DFT results

Bis(ethylbenzene)molybdenum adsorbed on a full inhibitor layer of trimethoxy(propyl)silane (bound by Si(nPr)(OMe)3 + H* → SiC5H13O2* + CH4O; 2.8 per nm²) on amorphous SiO2 surface bearing 4.1 OH groups per nm² (lateral cell area: 1.45 nm²) was studied in transition-state theory on optB88-vdW//r²SCAN+rVV10 (remark: not checked against measurements; one patch of a glass that a learned potential made; the slab has a lower form; with estimated vibrations), where its Arrhenius activation energy Ea,des for desorption of the intact molecule, T = 250 °C equals 0.85 eV, its log10 of the molecular desorption rate constant in s⁻¹ at 150 °C equals 8.3, its log10 of the molecular desorption rate constant in s⁻¹ at 250 °C equals 10.3 and its log10 of the molecular desorption rate constant in s⁻¹ at 350 °C equals 11.6.

the gas-phase reaction ZnH(SiH3) → ZnH + SiH3 was studied in PBE0-D3(BJ), where its initial-state Zn-Si bond length for the ligand that is lost equals 2.358 Å, its Σ(Wiberg-Mayer bond orders) to the leaving ligand equals 0.59, its relaxed force constant (1/compliance constant) of the scissile bond equals 135 N/m, its net Bader charge on the leaving group in the reactant equals -0.13 e and its electronic dissociation energy to unrelaxed fragments equals 292 kJ mol⁻¹.

Within HSE06 on r²SCAN geometries, an O vacancy (charge +1; the missing O was bonded to 2 In and 2 Zn; nearest metals In at 2.0 Å, Zn at 2.1 Å, In at 2.5 Å, Zn at 2.6 Å and Zn at 3.4 Å) in indium zinc oxide (amorphous, 1 In per 5 Zn) (remark: not checked against measurements; a learned potential made the glass; it may ionize in a larger cell; this form is never the stable one in HSE06) is found to have a square root of the second central moment of the full EPR spectrum due to In, Ga and H hyperfine interactions of 425.8 mT, a root-mean-square width of the entire electron spin resonance spectrum arising from indium, gallium and hydrogen hyperfine interactions (neglecting the nucleus that broadens it most) of 16.9 mT and a fractional spin participation ratio in a supercell of approximately 150 atoms of 0.042.

the gas-phase dissociative ionization e⁻ + TiCpMe → TiMe + Cp⁺ + 2 e⁻ was studied in CCSD(T)//ωB97X-D3(BJ) (remark: not checked against measurements), where its Eth (thermochemical, 0 K) equals 13.05 eV.

An In atom (bonded to 6 O; 2.62 Å from the defect) at interstitial H (charge +1; as a hydroxyl; nearest metals In at 2.6 Å, In at 2.6 Å, In at 2.9 Å, Ga at 3.1 Å and In at 3.1 Å) in amorphous InGaZnO4 of low density (5.24 g/cm³) was studied in LAK on r²SCAN geometries (remark: such values missed their lab check, which had only other elements; a learned potential made the glass), where its nuclear quadrupole interaction constant C_Q(¹¹⁵In) equals -103 MHz.

Within rev-vdW-DF2//r²SCAN+rVV10, the reaction Hf* + F* + Sn(acac)2(g) → Hf(acac)* + SnF(acac)(g) at a top Hf atom (originally bonded to 5 F and 1 O) on amorphous HfO2 with 6.7 F per nm² (1.19 nm² cell) (remark: not checked against measurements; a state may be metastable; one patch of a glass that a learned potential made; the surface is metastable, as it has a lower form) is found to have a ligand uptake energy (negative = exothermic) of -0.59 eV.

the gas-phase reaction SnH3(SiMe3) → SnH2 + SiHMe3 was studied in ωB97M-V//PBE0-D3(BJ) (remark: not checked against measurements), where its ΔH(298 K) of reaction equals 95.0 kJ mol⁻¹, its ΔG_rxn at 298 K and 1 bar equals 52 kJ mol⁻¹, its ΔG_rxn at 500 K and 1 bar equals 21 kJ mol⁻¹ and its ΔG_rxn at 700 K and 1 bar equals -9 kJ mol⁻¹.

N substituting for As at the (110) antiphase boundary in indium arsenide (InAs) (F-43m, #216) (translated along the interface relative to the ideal geometry, total charge 0) was studied in PBEsol on r²SCAN geometries (remark: not checked against measurements; the reference site may not be converged), where its segregation energy at the site closest to the fault plane (negative = bound) equals 0.191 eV and its E_seg at the most stable site near the fault, negative for binding equals -0.158 eV.